Calculated properties

| crystal | system | functional | remark | result |
|---|---|---|---|---|
| clean (111) facet of Cu | reaction HfCp(NMe2)3 → C11H22HfN3* + H* (by C-H scission; HfCp(NMe2)3 = (cyclopentadienyl)tris(dimethylamido)hafnium) at a full inhibitor layer of pivalic acid (bound by tBuCOOH → C5H9O2* + ½ H2; 3.4 per nm²), 1.48 nm² cell | r2SCAN+rVV10 | not checked against measurements; an unconfirmed saddle; the inhibitors move aside, over an unknown barrier | energy of the transition state with respect to the separated reactants 0.90 eV; activation barrier from the adsorbed state 1.52 eV; change in transition-state energy on inhibition, inhibited minus uninhibited, most favourable site on each surface 1.54 eV |
| amorphous SiO2 film surface with an areal OH density of 4.1/nm² | reaction C4H11O2Si* + H* → C4H10 + H2O2Si* at a full inhibitor layer of butyltrihydroxysilane (bound by Si(nBu)(OH)3 + H* → SiC4H11O2* + H2O; 2.8 per nm²), 1.45 nm² cell | ωB97M-V//r2SCAN+rVV10 | r2SCAN+rVV10 missed its lab check on layers' densities and losses; one patch of a glass that a learned potential made; the slab has a lower form | energy change of reaction, with the products still adsorbed -0.97 eV; reaction energy with products at infinite separation -0.54 eV; gaseous product desorption energy 0.43 eV |
| reaction of adsorbed H2O with adsorbed Cl to give adsorbed HCl and OH on silicon-terminated PtSi(011) (lattice constants b < a < c) | - | harmonic transition-state theory on RPBE//rev-vdW-DF2 | a lower minimum lies just before the saddle | log10 of the site-normalized forward rate constant in s⁻¹ at unit coverages, 200 °C 10.3; log10 of the site-normalized forward rate constant in s⁻¹ at unit coverages, 300 °C 10.7; log10 of the site-normalized forward rate constant in s⁻¹ at unit coverages, 400 °C 10.9 |
| substrate-free HfO2 film 6 cation layers thick, cut parallel to the (010) plane of the monoclinic P21/c crystal | with 1 H2O taken up on each face per 26 Å² cell | r2SCAN+rVV10 | not checked against measurements; sensitive to the arrangement of H | average Bader charge per cation in cation layer 1 from the higher-E_vac surface 2.64 e; average Bader charge per cation in cation layer 2 from the higher-E_vac surface 2.65 e; average Bader charge per cation in cation layer 3 from the higher-E_vac surface 2.65 e; average Bader charge per cation in cation layer 4 from the higher-E_vac surface 2.65 e; average Bader charge per cation in cation layer 5 from the higher-E_vac surface 2.65 e; average Bader charge per cation in cation layer 6 from the higher-E_vac surface 2.64 e |
| reduced-density amorphous InGaZnO4 (ρ = 5.24 g cm⁻³) | O atom (bonded to 2 Ga and 1 Zn; 3.21 Å from the defect) at interstitial H (charge -1; as H on metal; nearest metals Ga at 1.6 Å, Zn at 1.8 Å, Ga at 3.0 Å, Zn at 3.2 Å and Ga at 3.3 Å) | r2SCAN meta-GGA | such values missed their lab check; a learned potential made the glass; usually not the lowest form at this charge | ¹⁷O QCC (C_Q) 5.31 MHz; electric field gradient asymmetry parameter 0.22 |
| gaseous bis(cyclopentadienyl)dimethylhafnium (HfCp2Me2) | Hf atom (bonded to 12 C), isolated molecule | r2SCAN on r2SCAN+rVV10 geometries | - | Bader effective charge of hafnium in the ground state 2.11 e; Bader charge on core-ionised Hf, counting the hole's positive charge 1.99 e |
| amorphous indium gallium zinc oxide with an atomic ratio of In:Ga:Zn = 5:1:3 | Zn atom (bonded to 4 O at 1.94 to 2.01 Å), defect-free, quenched sample 4 | LAK on r2SCAN geometries | such values missed their lab check; a learned potential made the glass | ⁶⁷Zn NMR quadrupolar coupling parameter C_Q 15.6 MHz |
| clean (0001) facet of Ru | reaction HfCp(OMe)3 → C8H13HfO3* + H* (by C-H scission; HfCp(OMe)3 = (cyclopentadienyl)trimethoxohafnium) at a full inhibitor layer of (dimethylamino)trimethylsilane (bound by SiMe3(NMe2) → SiC5H14N* + ½ H2; 1.9 per nm²), less one molecule per cell,, 1.57 nm² cell | r2SCAN+rVV10 | an unconfirmed saddle | Bader net atomic charge of the reacting Ru at the saddle point 0.07 e; Bader net atomic charge of the reacting C at the saddle point -0.27 e; Bader net atomic charge of the reacting H at the saddle point -0.02 e |
| Cl + Cu system (two neutral atoms in free space) | lowest electronic state found, the interaction energy over the bare nuclei's repulsion | scalar-relativistic r2SCAN | not checked against measurements | screening function at an interatomic distance of 1.1 Å 0.00567; screening function at an interatomic distance of 1.2 Å 0.00370; screening function at an interatomic distance of 1.3 Å 0.00223; screening function at an interatomic distance of 1.4 Å 0.00114; screening function at an interatomic distance of 1.5 Å 0.000352; screening function at an interatomic distance of 1.6 Å -0.000204 |
| amorphous Al2O3 film surface with an areal OH density of 7.2/nm² | reaction O-H* + Si(nPr)Cl3 → O-Si(nPr)Cl2* + HCl (Si(nPr)Cl3 = trichloro(propyl)silane), 1.11 nm² cell | optB88-vdW//r2SCAN+rVV10 | r2SCAN+rVV10 missed its lab check on barriers; includes a surface proton's move; one patch of a glass that a learned potential made; other bonds change too; the slab has a lower form | activation barrier from the adsorbed state 0.16 eV |
| I atom transfer from adsorbed SiBrI to the Si-terminated (112) surface of tetragonal MoSi2, leaving SiBr* | - | r2SCAN+rVV10//rev-vdW-DF2 | not checked against measurements; the surface itself rearranges | reaction energy at infinite separation of the adsorbed species -0.35 eV |
| Sr-doped t-HfO2 (P42/nmc, 6.25% cation substitution, 3.12% of O sites vacant for charge compensation, dopants filling successive cation planes normal to the polar-phase c axis) | stress-free, Hf30Sr2O62 cell | HSE06 hybrid DFT | not checked against measurements; the tetragonal cell is distorted, and is tetragonal only on average | calculated bandgap (counting any defect levels) 5.80 eV |
| H-terminated Si(110) except at the reaction site | reaction GeH3C4H9(g) → GeH2C4H9* + H* (dissociative adsorption) at two bonded surface atoms (bare Si and bare Si), 1.25 nm² cell | transition-state theory on rev-vdW-DF2//r2SCAN+rVV10 | r2SCAN+rVV10 missed its lab check on barriers | log10(k/s⁻¹) from the adsorbed state at 400 °C 10.2; log10(k/s⁻¹) from the adsorbed state at 600 °C 10.8; log10(k/s⁻¹) from the adsorbed state at 800 °C 11.2; log10(k/s⁻¹) from the adsorbed state at 1000 °C 11.5 |
| aqueous reaction in which a water molecule, assisted by NH3, cleaves the Si-F bond of Si(OH)3-F | 3 further explicit waters, etchant at 1 mol/L, an alternative to the lowest path found, associative path | DLPNO-CCSD(T)/CBS//B3LYP-D4 plus ωB97M-V/SMD solvation | this method missed its lab check | ΔG‡ at 25 °C (maximum rise in G from the reactants or any prior minimum) 43.7 kJ/mol |
| polar orthorhombic Hf0.5Zr0.5O2 with both Sn substitution (6.25% of cation sites) and uncompensated O-site vacancies (1.56% of O sites) | stress-free, one quasi-random Hf15Zr15Sn2O63 cell | r2SCAN+rVV10 | not checked against measurements | bulk modulus K (VRH) 200 GPa; arithmetic mean of the Voigt and Reuss shear moduli 107 GPa |
| half-Heusler MgCuSn | averaged over orientations, single crystal with fully diffuse surfaces | r2SCAN + spin-orbit coupling + a Boltzmann size-effect model | not checked against measurements; its bulk resistivity comes from a calculation that missed its lab check | 295 K resistivity of a 5 nm-thick film 15.9 μΩ cm; 295 K resistivity of a 10 nm-thick film 11.2 μΩ cm; 295 K resistivity of a 20 nm-thick film 8.67 μΩ cm; 295 K resistivity of a 50 nm-thick film 7.05 μΩ cm |